First-principles data

1. α-Al$_2$O$_3$, Rh at the Al position, charge -2, spin 1, about C3 symmetry, nucleus: O with 4 Al at 1.80 to 2.08 Å, 4.25 Å from the atom with the most spin, mean of 3 alike: HSE06 hybrid DFT oxygen-17 hyperfine interaction tensor eigenvalue closest to zero -1.53 MHz, oxygen-17 hyperfine interaction tensor eigenvalue with the middle absolute value -1.62 MHz, principal component of A(¹⁷O) with the largest absolute value -2.38 MHz, core-polarization contribution to the ¹⁷O isotropic hyperfine coupling constant 0.11 MHz